Calculated properties

1. In4 Se8 Sn1 (space group R3m, rhombohedral): r²SCAN computed gap between filled and empty levels 0.083 eV
2. Cd3 Se2 Te4 Zn3 (space group P3m1, trigonal), mercury incorporated on the cadmium sublattice (site 1 of 3), 1/12 substitution: GGA-PBEsol computed gap between filled and empty levels 0.171 eV
3. CsNaPH (space group P3m1), Ge substituting for P, 25% Ge: HSE (remark: doubtful: the cells may differ in a second way, such as a distortion that only some of them made, so their differences needn't come from the stated change) computed gap between filled and empty levels 0.515 eV
4. Ba4 C2 Cu1 Na1 O10 (space group I4̄2m, tetragonal): PBEsol+D3(BJ) computed gap between filled and empty levels 1.165 eV
5. scheelite-type HfGeO₄, arsenic incorporated on the oxygen sublattice, 1/16 substitution: DSH computed gap between filled and empty levels 1.985 eV, net spin moment of the cell 1 μB, largest spin moment on one atom 0.235 μB
6. Mg2 Pb5 S7 (space group C2/m, monoclinic): GGA-PBEsol computed gap between filled and empty levels 0.022 eV
7. S1 Sb1 (space group P3̄m1, trigonal), neutral vacancy on the antimony sublattice (site 1 of 3), simulation box of 36 atoms: LDA (remark: doubtful: it relaxed to a cell whose proportions differ from the given one's by over 8%) computed gap between filled and empty levels 0.000 eV
8. As7 Ga1 In7 P1 (space group P1, triclinic), neutral vacancy on the indium sublattice (site 3 of 7), simulation box of 32 atoms: MS-PBEl (remark: doubtful: the moment doesn't fit the electron count, so bands are partly filled on this k-mesh) computed gap between filled and empty levels 0.000 eV
9. Ga3 K1 (space group F222, orthorhombic), lead incorporated on the gallium sublattice (4-fold site), 1/18 substitution: GGA-PBEsol computed gap between filled and empty levels 0.000 eV
10. Sn5Ge3Si4 (space group P3m1), neutral Ge-on-Si antisite (site 1 of 4), 36-atom cell: HSE12s computed gap between filled and empty levels 0.000 eV
11. Ag2 Ga1 In1 Te4 (space group I4̄2m, tetragonal), lead incorporated on the indium sublattice, 1/4 substitution: GGA-PBEsol computed gap between filled and empty levels 0.000 eV
12. InGa3P2As2 (space group Pmm2), neutral As vacancy (next to 4 Ga), 32-atom cell: AM05 computed gap between filled and empty levels 0.000 eV